{"formula": "Pm-3m LaSn3(100) on I4/mcm Zr2Si(001)", "xc": "r2SCAN+rVV10", "work of separation [J/m²]": 3.05, "shortest distance across [Å]": 2.93, "contact potential [eV]": 0.420}
{"formula": "scandium antimonide (100) (Fm3̄m)/barium zincate (011̄2) (P3₁21) interface", "xc": "r2SCAN+rVV10", "shortest distance across [Å]": 1.93, "interface dipole [eV]": 1.39}
{"formula": "chromium(110) bonded to titanium carbide (110)", "xc": "r2SCAN+rVV10", "spacing [Å]": 1.41}
{"formula": "C2/m Nb2Se(001) on Fm-3m Au(110)", "xc": "r2SCAN+rVV10", "work of separation [J/m²]": 1.40, "shortest distance across [Å]": 2.69, "contact potential [eV]": -1.45}
{"formula": "cesium fluoride (100) (Fm3̄m)/cesium lead bromide (100) (Pm3̄m) interface", "xc": "r2SCAN+rVV10", "work of separation [J/m²]": 0.382, "shortest distance across [Å]": 2.54, "interface dipole [eV]": -2.30}
{"formula": "potassium arsenide (0001) (P6₃/mmc)/copper gallium diselenide (103) (I4̄2d) heterointerface, lattice match 2", "xc": "r2SCAN+rVV10 with HSE06 band edges", "valence offset (film less substrate) [eV]": 0.688, "conduction offset (film less substrate) [eV]": 0.0531}
{"formula": "gallium nitride (110) (F4̄3m)/tantalum pentoxide (110) (C2/c) heterointerface", "xc": "r2SCAN+rVV10 with HSE06 band edges", "valence offset (film less substrate) [eV]": 1.30, "conduction offset (film less substrate) [eV]": -0.386}
{"formula": "interface of barium titanate with barium stannate, pseudomorphic on SrSnO₃(001)", "xc": "a dielectric-dependent hybrid with spin–orbit coupling", "remark": "this method failed a lab check: barrier for electrons", "electron barrier from the first layer into the second [eV]": -0.472}
{"formula": "a-Al₀.₉Er₀.₁O₁.₅/gallium nitride stack", "xc": "DFT-r2SCAN", "remark": "a learned potential made the glass", "insulator density [g/cm³]": 3.66, "insulator's optical permittivity": 2.78}
{"formula": "F-43m TiCoSb(110) on Fm-3m GeTe(110)", "xc": "r2SCAN+rVV10 with HSE06 band edges", "valence offset (film less substrate) [eV]": -0.820, "conduction offset (film less substrate) [eV]": 0.299}
{"formula": "CuAu(101) bonded to cuprous oxide (111)", "xc": "r2SCAN+rVV10", "spacing [Å]": 1.91}
{"formula": "silver(100) (Fm3̄m)/YAG(100) (Ia3̄d) interface, lattice match 3", "xc": "r2SCAN+rVV10", "shortest distance across [Å]": 2.15, "interface dipole [eV]": 0.474}
{"formula": "gold(100) (Fm3̄m)/copper cadmium germanium selenide (001) (I4̄2m) interface", "xc": "r2SCAN+rVV10", "shortest distance across [Å]": 2.66, "interface dipole [eV]": 0.566}
{"formula": "La₂AlSb₄", "sg": "P4̄m2, No. 115", "xc": "r2SCAN+rVV10", "energy of formation [eV per atom]": -0.9}
{"formula": "nickel(111) bonded to anatase-structured titanium dioxide (101)", "xc": "r2SCAN+rVV10", "remark": "this method failed a lab check: a work of adhesion's change between two substrates", "work of separation [J/m²]": 1.12, "work of adhesion (at most twice the metal's surface energy) [J/m²]": 1.12, "contact angle [degrees]": 123, "measured": "Ni on TiO2: work of adhesion = 1.76 J/m² (liquid metal, sessile drop)"}
{"formula": "iridium triarsenide (110) (Im3̄)/cadmium sulfide (110) (F4̄3m) heterointerface", "xc": "r2SCAN+rVV10 with HSE06 band edges", "valence offset (film less substrate) [eV]": 1.97, "conduction offset (film less substrate) [eV]": 0.584}
{"formula": "copper aluminum oxide (101̄0) (P6₃/mmc)/Si₃Ge(110) (P4̄m2) [diamond structure (100)] interface, lattice match 2", "xc": "r2SCAN+rVV10", "work of separation [J/m²]": 0.690, "shortest distance across [Å]": 1.69, "interface dipole [eV]": 0.127}
{"formula": "ordered Cd₀.₁₂₅Zn₀.₈₇₅Se", "sg": "F4̄3m, No. 216", "xc": "DFT-r2SCAN", "density [g/cm³]": 5.32, "energy above competing phases [meV/atom]": 12, "cohesive energy [eV/atom]": 2.80}
{"formula": "boron subphosphide (011̄2) (R3̄m)/bismuth vanadate (001) (Pbcn) interface", "xc": "r2SCAN+rVV10", "work of separation [J/m²]": 3.07, "shortest distance across [Å]": 1.42, "interface dipole [eV]": -0.176}
{"formula": "calcium(100) (Fm3̄m)/potassium telluride (110) (Fm3̄m) interface, lattice match 3", "xc": "r2SCAN+rVV10 with HSE06 band edges", "remark": "this method failed a lab check: a barrier's change between two metals on one substrate", "electron barrier [eV]": 0.204, "hole barrier [eV]": 2.58}
{"formula": "ruthenium dioxide (110) (P4₂/mnm)/MgSe₂(100) (Pa3̄) interface", "xc": "r2SCAN+rVV10 with HSE06 band edges", "remark": "this method failed a lab check: a barrier's change between two metals on one substrate", "electron barrier [eV]": 2.24, "hole barrier [eV]": 0.429}
{"formula": "Mg₂CdO₃", "sg": "P3̄m1, No. 164", "xc": "DFT-r2SCAN", "remark": "without LO-TO splitting", "top optical phonon [cm⁻¹]": 600}
{"formula": "Pm-3m SrTl(110) on R-3m NaErS2(10-14)", "xc": "r2SCAN+rVV10 with HSE06 band edges", "remark": "this method failed a lab check: a barrier's change between two metals on one substrate; 4f levels left out", "electron barrier [eV]": 0.477, "hole barrier [eV]": 2.66}
{"formula": "tin(IV) fluoride (001) (I4/mmm)/Si₃Ge(110) (P4̄m2) [diamond structure (100)] heterointerface", "xc": "r2SCAN+rVV10 with HSE06 band edges", "valence offset (film less substrate) [eV]": -4.99, "conduction offset (film less substrate) [eV]": -0.277}
{"formula": "tin(100) bonded to vanadium nitride (110)", "xc": "r2SCAN+rVV10", "work of separation [J/m²]": 1.80, "work of adhesion (at most twice the metal's surface energy) [J/m²]": 1.19, "contact angle [degrees]": 0, "spacing [Å]": 2.23}
{"formula": "P42/mnm IrO2(100) on Pnma YCrO3(001)", "xc": "r2SCAN+rVV10 with HSE06 band edges", "remark": "this method failed a lab check: a barrier's change between two metals on one substrate", "electron barrier [eV]": 2.45, "hole barrier [eV]": 1.98}
{"formula": "F-43m ZnS(100) on Fm-3m KF(100)", "xc": "r2SCAN+rVV10", "work of separation [J/m²]": 0.626, "shortest distance across [Å]": 2.05, "interface dipole [eV]": 2.41}
{"formula": "a-SiO₂–Mg₃W interface", "xc": "DFT-r2SCAN", "remark": "a learned potential made the glass", "effective work function [eV]": 3.40, "work function of the parted electrode [eV]": 3.35}
{"formula": "Fddd TiSi2(001) on I-42d ZnSiAs2(110)", "xc": "r2SCAN+rVV10 with HSE06 band edges", "remark": "this method failed a lab check: a barrier's change between two metals on one substrate", "electron barrier [eV]": 1.01, "hole barrier [eV]": 0.679}
{"formula": "indium antimonide (111)A (F4̄3m)/MgAl₂C₂(0001) (P3̄m1) interface", "xc": "r2SCAN+rVV10", "work of separation [J/m²]": 0.757, "shortest distance across [Å]": 2.60, "interface dipole [eV]": 0.468}
{"formula": "KTaO3/SrSn0.75Ti0.25O3 on KTaO3(001)", "xc": "a dielectric-dependent hybrid with spin–orbit coupling", "remark": "this method failed a lab check: barrier for electrons", "electron barrier from the first layer into the second [eV]": 1.31}
{"formula": "Pm-3m HfIr3(111) on R-3 MgTiO3(01-12)", "xc": "r2SCAN+rVV10", "shortest distance across [Å]": 2.01, "interface dipole [eV]": 0.812}